{"formula": "Zn3TeN4", "sg": "I-42m", "xc": "HISS", "remark": "without LO-TO splitting", "maximum zone-center phonon frequency (no LO-TO splitting) [1/cm]": 763}
{"formula": "WRh4", "sg": "I4/m", "xc": "DFT (PBEsol)", "volume per atom [A^3/atom]": 13.9}
{"formula": "Nb2V3Cr", "sg": "Cmmm", "xc": "DFT (PBEsol)", "volume per atom [A^3/atom]": 14.2}
{"formula": "ZrSnTaSe4Te2", "sg": "Cm", "xc": "PET-OMAD-S (machine-learned potential)", "enthalpy of formation [eV atom⁻¹]": -0.68}